Within DFT (PBEsol), non-polar orthorhombic (Pbcn) Hf0.5Zr0.5O2 with Y on 12.5% of the cation sites and Ta on 12.5% of the cation sites (stress-free, one quasi-random Hf12Zr12Y4Ta4O64 cell) (remark: not checked against measurements) is found to have a shortest edge of the pseudocubic cell of 4.965 Å, a middle edge of the pseudocubic cell of 5.213 Å and a longest edge of the pseudocubic cell of 5.700 Å.
Within DFT (PBEsol), antipolar orthorhombic (Pbca) HfO2 with Ce on 12.5% of the cation sites, with the dopants clustered on neighbouring sites (stress-free, Hf28Ce4O64 cell) is found to have a shortest edge of the pseudocubic cell of 5.051 Å, a middle edge of the pseudocubic cell of 5.101 Å and a longest edge of the pseudocubic cell of 5.252 Å.
antipolar orthorhombic (Pbca) HfO2 with Ce on 6.25% of the cation sites (clamped to the polar phase's (111) plane at +1% biaxial strain, in its own lowest orientation, one quasi-random Hf30Ce2O64 cell) was studied in DFT (PBEsol) (remark: not checked against measurements), where its shortest edge of the pseudocubic cell equals 5.055 Å, its middle edge of the pseudocubic cell equals 5.088 Å and its longest edge of the pseudocubic cell equals 5.257 Å.
Within r2SCAN meta-GGA, tetragonal (P42/nmc) HfO₂ co-doped with Gd on 3.12% and Sc on 3.12% of the cation sites, with compensating vacancies on 1.56% of the O sites (zero pressure, one Hf₃₀GdScO₆₃ SQS) (remark: not checked against measurements; the tetragonal cell is distorted, and is tetragonal only on average) is found to have a shortest edge of the pseudocubic cell of 5.076 Å, a middle edge of the pseudocubic cell of 5.105 Å and a longest edge of the pseudocubic cell of 5.213 Å.